Simulation summary

compound & space group & case & method & remark & result \\
\hline
amorphous Ga2O3 & - & Ga atom (neighbours O at 1.83, 1.88, 1.91, 1.92 and 2.09 Å; nearest metal Ga at 2.80 Å; 4.61 Å from the defect) at an O vacancy (charge +1; the missing O was bonded to 3 Ga; nearest metals Ga at 1.9 Å, Ga at 2.3 Å, Ga at 2.5 Å, Ga at 2.7 Å and Ga at 2.9 Å) & LAK on r2SCAN geometries & a learned potential made the glass; the structure isn't a minimum in HSE06; this form is never the stable one in HSE06 & integrated s spin density within the atom's PAW sphere 0.006 electrons; p component of the local spin magnetization in the PAW sphere 0.006 electrons; net spin of d character in the atom's projector augmented-wave sphere 0.001 electrons \\
clean Ir(111) & - & C atom (bonded to 2 H and C, and to Ir of the surface) of intact adsorbed AlEt3, coverage 0.98 × 10¹⁴ cm⁻² & RPBE ΔSCF on r2SCAN+rVV10 geometries & its lab check passed, but had no case like this; partly dissociated, with a bond stretched by over 18% & C 1s BE (vs. E$_{F}$, one-point calibration to experiment) 283.97 eV \\
methylated a-SiO$_{2}$ slab modeling SiOCH, bearing 2.8 Si-CH$_{3}$ groups and 1.4 OH groups per nm² & - & MoF6 adsorbed, cell footprint 1.45 nm² & transition-state theory on r2SCAN+rVV10 & not checked against measurements; one patch of a glass that a learned potential made; the slab may have a lower form & Arrhenius activation energy of molecular desorption at 250 °C 0.42 eV; base-10 logarithm of the Arrhenius A factor for non-dissociative desorption in s⁻¹ at 250 °C 15.5; base-10 logarithm of the rate constant for desorption of the intact molecule in s⁻¹ at 150 °C 10.5; base-10 logarithm of the rate constant for desorption of the intact molecule in s⁻¹ at 250 °C 11.5; base-10 logarithm of the rate constant for desorption of the intact molecule in s⁻¹ at 350 °C 12.1; base-10 logarithm of the rate constant for desorption of the intact molecule in s⁻¹ at 450 °C 12.5 \\
amorphous indium gallium zinc oxide with an atomic ratio of In:Ga:Zn = 2:1:1 & - & O atom (bonded to 2 In and 1 Zn at 1.86 to 2.12 Å), defect-free, melt-quenched sample 6 & r2SCAN with semicore states & such values missed their lab check; a learned potential made the glass & ¹⁷O quadrupolar coupling constant C_Q 3.10 MHz \\
calcium–yttrium neutral-atom pair in isolation & - & lowest state identified, negative values mean the yttrium end is negative & scalar-relativistic r2SCAN & - & dipole moment at R = 1.2 Å 0.17 D; dipole moment at R = 1.3 Å 0.06 D; dipole moment at R = 1.4 Å -0.22 D; dipole moment at R = 1.5 Å -0.53 D; dipole moment at R = 1.6 Å -0.77 D; dipole moment at R = 1.8 Å -0.92 D \\
amorphous indium gallium zinc oxide with an atomic ratio of In:Ga:Zn = 1:1:2 & - & Ga atom (with a share of the trapped electrons; neighbours O at 1.84, 1.86 and 1.90 Å; nearest metal Zn at 2.55 Å; 1.73 Å from the defect) at an O vacancy (charge 0; the missing O was bonded to 1 In, 1 Ga and 2 Zn; nearest metals Ga at 1.7 Å, Zn at 1.7 Å, In at 1.8 Å, Zn at 2.3 Å and In at 3.4 Å) & HSE06 on r2SCAN geometries & such values missed their lab check; a learned potential made the glass & ⁷¹Ga quadrupole coupling constant (C_Q) -10.7 MHz; electric field gradient asymmetry parameter 0.52 \\
thermal ALD of CoSi$_{2}$ on Si-terminated CoSi$_{2}$(111) using Co(Me-amd)2 followed by SiH$_{3}$N(CH$_{3}$)$_{2}$ & - & doses: 10 Pa for 2 s then 100 Pa for 10 s, with 5 s purges, Me-amd: N,N'-dimethylacetamidinate & a mean-field microkinetic model on r2SCAN+rVV10//rev-vdW-DF2 (worse than guessing on published processes) & this model missed its lab check; growth from the precursor alone may be false; the precursor already loosens a ligand as it lands; the model has no sink for the precursor's carbon, so any that stays limits growth; the precursor may be bound too weakly, as this method favours another spin; no growth of CoSi2, with solid C favoured; that may be false, as this functional puts deposition too far uphill & net areal density of Co atoms added per cycle at 100 °C 0.031 atoms/nm²; net areal density of Si atoms added per cycle at 100 °C 0.031 atoms/nm² \\
CaPtSb & Pnma & relaxed using the r2SCAN functional, b the shortest axis and c the longest & DFT (r2SCAN) & - & v$_{F}$ (Fermi-surface average) 5.96 ×10⁵ m/s \\
otherwise H-covered AlN(0001)-2×2 with N adatoms & - & reaction NH2* + H* → NH3(g) (recombinative desorption) at an adatom and the nearest rest atom (N-H and Al-NH2), calculated in a cell of 1.00 square nanometers & HSE06-D3(BJ)//r2SCAN+rVV10 & not checked against measurements & reaction energy ΔE with the products at infinite separation 3.71 eV; reaction energy (to the adsorbed products, before desorption) 1.90 eV; desorption energy of the gaseous byproduct 1.81 eV \\
gas-phase reaction [Ga(vinyl)3]2 → 2 Ga(vinyl)3 & - & - & ωB97M-V//PBE0-D3(BJ) & not checked against measurements; the dimer is a loose pair & enthalpy of dissociation at 298 K 62.0 kJ/mol; G(products) − G(reactants) at 298 K and 1 bar 8 kJ/mol; G(products) − G(reactants) at 500 K and 1 bar -30 kJ/mol; G(products) − G(reactants) at 700 K and 1 bar -67 kJ/mol \\
bare α-Al2O3(0001) & - & recoil ejection of Al from the surface, 25.2 eV Al recoil perpendicular to and away from the surface, site 1.01 Å below the outermost atom, 6 Al–O surface bonds, cell area 1.37 nm², 0 K, one run & r2SCAN molecular dynamics & - & site-projected magnetic moment of the Al (atomic spheres) at 89.08 fs 0.06 μ_B \\
amorphous InGaZnO4 of low density (4.75 g/cm³) & - & Zn atom (bonded to 4 O and 1 H; to 5 O without the defect; 2.03 Å from the defect) at an O vacancy holding one H (charge +1; as H on metal; the missing O was bonded to 2 In, 1 Ga and 1 Zn; nearest metals Zn at 2.1 Å, Ga at 2.2 Å, In at 2.6 Å, In at 2.7 Å and Ga at 3.3 Å) & DFT (r2SCAN) & not checked against measurements; a learned potential made the glass; without the cell's charged background, about 0.2 eV higher per unit of positive charge; with the core hole its sign may differ & initial-state Zn 1s core-level binding energy shift relative to the Zn average in the defect-free film 0.38 eV; Zn 1s binding energy shift without final-state effects, relative to the same atom in the absence of the defect 0.66 eV \\
adsorbed SiH$_{3}$Cl on W(110) & - & - & detailed balance with unit sticking on rev-vdW-DF2 & this method missed its lab check on binding energies; some starts fell apart, so it may be short-lived & desorption rate constant at 200 °C, log10(k/s⁻¹) -12.5; desorption rate constant at 300 °C, log10(k/s⁻¹) -7.4; desorption rate constant at 400 °C, log10(k/s⁻¹) -3.9 \\
gas-phase reaction CH3CH(CH3)NCHCHNH → CH3CHCH3 + NHCHCHN & - & - & RPBE//PBE0-D3(BJ) & not checked against measurements & ΔH$_{r}$(T = 298 K) 269.9 kJ/mol \\
(32$\bar{5}$1) twin in hcp Ru & - & - & DFT (PBEsol) & the same calculation in r2SCAN missed its lab check & grain boundary energy per unit area 2.137 J m-2 \\
gas-phase dissociation Ta(NtBu)Br⁺ → Ta(NtBu) + Br⁺ & - & - & ωB97M-V//ωB97X-D3(BJ) & not checked against measurements; includes a large, rough spin-orbit shift & E$_{diss}$ at 0 K 8.57 eV \\
monoclinic zirconium oxide & P2$_{1}$/c & iron-for-zirconium substitution, charge 0, spin 2, about C1 symmetry, nucleus: O with 1 Fe at 2.03 Å and 2 Zr at 2.08 to 2.14 Å, 2.03 Å from the atom with the most spin & hybrid DFT (HSE06) & the ground state is unsure & ¹⁷O HFC principal value A$_{ii}$ (lowest in magnitude) -14.0 MHz; oxygen-17 hyperfine interaction tensor eigenvalue with the middle absolute value -16.3 MHz; principal component of A(¹⁷O) with the largest absolute value -27.5 MHz; core contribution to the ¹⁷O Fermi contact term 5.25 MHz \\
gas-phase reaction Ir(C2H4)2Cp → Ir(C2H4)Cp + C2H4 & - & - & r2SCAN-D4//PBE0-D3(BJ) & not checked against measurements & ΔH$_{r}$(T = 298 K) 209.8 kJ/mol \\
a-Si$_{3}$N$_{4}$ slab terminated by NH$_{2}$ (4.3 nm⁻²) and NH (4.3 nm⁻²) & - & reaction MoOF4 → MoOF3* + F* (opening one of the surface's Si-N bonds), cell footprint 1.16 nm² & rev-vdW-DF2//r2SCAN+rVV10 & r2SCAN+rVV10 missed its lab check on barriers; an electron probably moves on adsorption; its edge-sharing tetrahedra may be unusually reactive; one patch of a glass that a learned potential made; the slab has a lower form & E$_{TS}$ − E$_{IS}$, with the adsorbed state as initial state (IS) 0.67 eV \\
O interstitial in a TaN(001)/amorphous HfO$_{2}$/TaN(001) stack with 4.8 additional O per nm² & - & 2.2 Å from the outermost atomic plane of the electrode at interface 1, 8.0×10¹³ cm⁻² & LAK & one site in one model; not checked against measurements & formation energy with the electron reservoir at the electrode Fermi level and O$_{2}$ molecules as the atomic reservoir -3.38 eV \\
hexagonal gallium(III) nitride & - & beryllium–oxygen complex (Be$_\text{Ga}$–O$_\text{N}$), charge 0, C3v symmetry, local vibrational mode: the 4th highest of 4, shared by the defect's Be and O, in a phonon gap & DFT (r2SCAN) & - & 2nd highest kinetic energy distribution (KED) fraction among the 3 gallium atoms 1.96 Å from the defect's oxygen 0.02; squared amplitude of the normalised mass-weighted eigenvector on a Ga atom 1.96 Å from the defect O, 3rd largest of 3 such values 0.02; inclination to the c axis of the motion of the beryllium atom in the defect 0 deg \\
amorphous In-Ga-Zn oxide (In:Ga:Zn = 4:2:3) & - & O atom (bonded to 2 In and 2 Zn at 1.92 to 2.27 Å), defect-free, quenched sample 4 & DFT (r2SCAN) & such values missed their lab check; a learned potential made the glass; the sign means little, as η is near 1 & ¹⁷O quadrupolar coupling constant C_Q -2.54 MHz; electric field gradient asymmetry parameter 0.99 \\
the reaction MoCp2Cl2* + H* → MoCp2Cl* + HCl* on Mo(110) & - & - & RPBE//rev-vdW-DF2 & this method puts whole depositions too far uphill & reaction energy relative to isolated adsorbed species, without coadsorbate interactions -0.28 eV \\
gas-phase reaction TaCl4(NH2) → TaCl4 + NH2 & - & - & CCSD(T)//PBE0-D3(BJ) & not checked against measurements & bond dissociation enthalpy at 298 K 354.7 kJ/mol \\
electron-attachment-induced CO loss from gas-phase RuI$_{2}$(CO)$_{2}$ giving RuI$_{2}$(CO)⁻ & - & - & B2GP-PLYP-D3(BJ)//ωB97X-D3(BJ) & not checked against measurements & thermodynamic threshold (T = 0 K) -1.32 eV \\
amorphous MoO$_{3}$ with 4.1 × 10¹⁴ OH/cm² (model of Mo native oxide) & - & reaction Ru(acac)2(CO)2 → Ru(acac)2(CO)* + CO (Ru(acac)2(CO)2 = bis(acetylacetonato)dicarbonylruthenium), cell footprint 1.46 nm² & rev-vdW-DF2//r2SCAN+rVV10 & not checked against measurements; one patch of a glass that a learned potential made & overall reaction energy, separated reactants to separated products 0.09 eV \\
OH-terminated m-HfO$_{2}$($\bar{1}$11) (terminal OH: 2.3 nm⁻², bridging OH: 2.3 nm⁻²) & - & surface Hf atom (bonded to 6 O, and to Ru of the adsorbate; 1.9 Å below the adsorbate-free surface's top heavy atom) beside the adsorbed product of the step O-H* + RuCp2 → O-Ru(C5H5)* + CpH, coverage 0.76 × 10¹⁴ cm⁻² & HSE06 ΔSCF on r2SCAN+rVV10 geometries & its lab check passed, but had no case like this; the product may have lower forms; less sure for a transition metal in a compound & binding energy offset of the hafnium 4f7/2 photoemission peak from the substrate's own peak -0.29 eV \\
aqueous [Cu(C$_{4}$H$_{5}$NO$_{4}$)(H$_{2}$O)]⁻ ion & - & distorted T-shaped, singlet, ligand bound by 1 amine N and 1 carboxyl O; ligand, in any protonation state: iminodiacetate & ωB97M-V/SMD//B3LYP-D4 with no outer waters & - & IAO net charge q(Cu) 0.72 e; intrinsic atomic orbital charge on the iminodiacetate ligand -1.73 e; IAO charge on the water ligand 0.00 e; IAO partial charge of the most positively charged hydrogen atom 0.426 e \\
clean MgO(100) & - & etch step *OH + *OH → *O + H2O(g) (H2O forming from OH and a neighbouring OH; once the site has reacted with 2 HBr), computational cell spanning 1.41 nm² in the surface plane & r2SCAN+rVV10 & the saddle covers only a later part of the step & change in outward dipole moment per cell from the initial surface to the transition state 0.40 e Å \\
Si(100)-(2×1):H,OH with one of each on every dimer and all OH along the same edge of the row & - & F atom (bonded to Si of the surface; one of 2 alike) of reacted SF6 (split into F4S (with no bond to the surface) and 2 × F (on Si)), coverage 0.85 × 10¹⁴ cm⁻² & r2SCAN on r2SCAN+rVV10 geometries & other products may be lower & ground-state q$_{Bader}$(F) -0.85 e; Bader charge of F with the core hole (hole charge included) -0.05 e; increase in the adsorbate's Bader electron population with the core hole (an overestimate of the charge transfer) 0.20 \\
an adlayer of CH3 on Si/Ti-terminated C54-TiSi2(131) (axes a < b < c) & - & 1.11 nm² cell & RPBE//rev-vdW-DF2 & not checked against measurements; the surface itself rearranges & mean adsorption energy (per adsorbate, negative for favorable adsorption) at a surface density of 10.0 nm⁻² -1.29 eV; mean adsorption energy (per adsorbate, negative for favorable adsorption) at a surface density of 10.9 nm⁻² -1.12 eV \\
D022 NbPd$_{3}$ & I4/mmm & after r2SCAN structural relaxation & DFT (PBEsol) & - & (ρ₀λ)_a, constant mean free path 11.7 ×10⁻¹⁶ Ω m²; ρ₀λ product along c (constant mean free path approximation) 18.8 ×10⁻¹⁶ Ω m²; ρλ product (constant mean free path, from the direction-averaged conductivity) 13.4 ×10⁻¹⁶ Ω m² \\